Simulation summary

thermal Mo(C6H6)2–SiCl4–H2 ABC ALD cycle for MoSi2 on the Mo/Si-terminated (110) face of tetragonal MoSi2, doses: 10 Pa for 2 s then 100 Pa for 10 s then 100 Pa for 10 s, with 5 s purges; a mean-field microkinetic model on r2SCAN+rVV10//rev-vdW-DF2 (worse than guessing on published processes) (remark: this model missed its lab check; the model has no sink for the precursor's carbon, so any that stays limits growth); bottom of the ALD process temperature window, scan of 50–400 °C 225 °C
thermal ALD of Ru on Ru(10-11) from alternating pulses of (η5-C5H5)Ru(CO)2(C2H5) and O2, doses: 10 Pa for 2 s then 100 Pa for 10 s, with 5 s purges; a mean-field microkinetic model on rev-vdW-DF2 (worse than guessing on published processes) (remark: this model missed its lab check; the model has no sink for the precursor's carbon, so any that stays limits growth; saturation is unsure, as dense layers rebuild the surface; rests on which adsorbates are assumed to crowd each other; the precursor may go on decomposing, so the real window may end far lower; the film may be impure); bottom of the ALD process temperature window, scan of 50–400 °C 200 °C